Calculated properties

Task: estimate the a mean-field microkinetic model on RPBE//rev-vdW-DF2 (worse than guessing on published processes) result for Rh-on-Rh(111) thermal ALD with Rh[MeC(NMe)2](CO)$_2$ and CH$_3$CH(CH$_3$)OH half-cycles (doses: 10 Pa for 2 s then 100 Pa for 10 s, with 5 s purges, Me-amd: N,N'-dimethylacetamidinate) (remark: this model missed its lab check; the model has no sink for the precursor's carbon, so any that stays limits growth; no sign that the precursor is stable; near this end, growth that counts as self-limited may still rise with the dose).
Answer: maximum ALD window temperature in a 50–400 °C scan 225 °C

Q: What does a mean-field microkinetic model on r2SCAN+rVV10//rev-vdW-DF2 (worse than guessing on published processes) give for thermal ALD of Ir on Ir(111) from Ir(MeCp)(chd), then O3, then H2 (doses: 10 Pa for 2 s then 100 Pa for 10 s then 100 Pa for 10 s, with 5 s purges, chd: 1,3-cyclohexadiene) (remark: this model missed its lab check; the model has no sink for the precursor's carbon, so any that stays limits growth; no sign that the precursor is stable)?
A: The maximum ALD window temperature in a 50–400 °C scan is 400 °C.

Q: What does a mean-field microkinetic model on r2SCAN+rVV10//rev-vdW-DF2 (worse than guessing on published processes) give for three-step thermal ALD of RhAl with Rh(CH$_2$CHCH$_2$)$_3$, Al(CH$_3$)$_3$ and H$_2$ pulses, in that order, on RhAl(110) with mixed Al–Rh termination (doses: 10 Pa for 2 s then 100 Pa for 10 s then 100 Pa for 10 s, with 5 s purges) (remark: this model missed its lab check; the model has no sink for the precursor's carbon, so any that stays limits growth; no sign that the precursor is stable)?
A: The maximum ALD window temperature in a 50–400 °C scan is 300 °C.

Task: estimate the a mean-field microkinetic model on r2SCAN+rVV10//rev-vdW-DF2 (worse than guessing on published processes) result for AB-type thermal ALD of Ru on the Ru(0001) surface (A = Ru(CH$_2$CHCH$_2$)$_2$(cod), B = H$_2$O) (doses: 10 Pa for 2 s then 100 Pa for 10 s, with 5 s purges, cod: 1,5-cyclooctadiene) (remark: this model missed its lab check; the model has no sink for the precursor's carbon, so any that stays limits growth; no sign that the precursor is stable).
Answer: maximum ALD window temperature in a 50–400 °C scan 375 °C